Computed values

Rh(111) at a terrace loading of 1.0 F/nm², etch step *RhF3 + *F → RhF4(g) (the Rh is an adatom, and takes F from the terrace), cell area 0.99 nm² by rev-vdW-DF2//r²SCAN+rVV10 (remark: not checked against measurements; a higher saddle may lie on the way; its electronic state is in doubt; r2SCAN+rVV10's magnetism here may be an artefact; the initial surface has a lower form) -> E_act 0.33 eV